chalcopyrite copper gallium diselenide, Ru_Ga defect, 1 in 8 by r2SCAN meta-GGA → net spin moment of the cell 1 μB, largest spin moment on one atom 0.812 μB
Al3InB2P6 [P3m1], Si_Al defect (site 1 of 3), 1 in 9 by WC (remark: doubtful) → net spin moment of the cell 0.240 μB, largest spin moment on one atom 0.016 μB
NiCs2Cl5 [I4mm], V_Cs^0 defect, 32-atom cell by N12 → net spin moment of the cell 3 μB, largest spin moment on one atom 0.537 μB
FeInB2O6 [R-3], Zn_In defect, 1 in 4 by r2SCAN+rVV10 (remark: not the ground state) → net spin moment of the cell 19 μB, largest spin moment on one atom 4.103 μB
Hg2Cd4SSe5 [R3], V_Hg^0 defect (site 2 of 2), 24-atom cell by r2SCAN+D3(BJ)-ATM (remark: doubtful: the moment doesn't fit the electron count, so bands are partly filled on this k-mesh) → net spin moment of the cell 1.454 μB, largest spin moment on one atom 0.200 μB
H2Cu3O2F4 [P21/c], V_Cu^0 defect (site 2 of 2), 44-atom cell by r2SCAN meta-GGA (remark: not the ground state) → net spin moment of the cell 11 μB, largest spin moment on one atom 1.094 μB
Co7Ir [Fm-3m], Ir_Co^0 defect (next to 12 Co), 32-atom cell by r2SCAN meta-GGA (remark: doubtful) → net spin moment of the cell 56.72 μB
NaCaLaF6 [P3], neutral F vacancy (next to 1 Ca, 8 F, 2 La and 1 Na), 27-atom cell by WC → net spin moment of the cell 1 μB, largest spin moment on one atom 0.065 μB
TiPbLa2O6 [R3], P_O defect (site 1 of 2), 1 in 24 by WC → net spin moment of the cell 1 μB, largest spin moment on one atom 0.445 μB
Al5P2As2Sb [Cm], Sn_Al defect (next to 1 As and 3 P), 1 in 15 by GGA-PBEsol (remark: doubtful) → net spin moment of the cell 0.251 μB, largest spin moment on one atom 0.044 μB
Li3BrI2 [Imm2], Se substituting for I, 1 in 18 by GGA-PBEsol → net spin moment of the cell 1 μB, largest spin moment on one atom 0.491 μB
SnGaBa2As [P-1], Sn_As^0 defect, 30-atom cell by LC-ωPBE → net spin moment of the cell 1 μB, largest spin moment on one atom 0.313 μB